crystal, system, functional, quadrupole coupling eQVzz/h of ¹⁴N [MHz], net spin on the atom (in its Voronoi cell) [electrons]
wurtzite aluminium nitride, "hydrogen–hafnium defect pair (H_i–Hf_Al), charge -1, spin 1/2, about C1 symmetry, nucleus: N with 4 Al at 1.86 to 1.91 Å, 3.62 Å from the atom with the most spin", r2SCAN on HSE06 geometries, -0.20, 0.052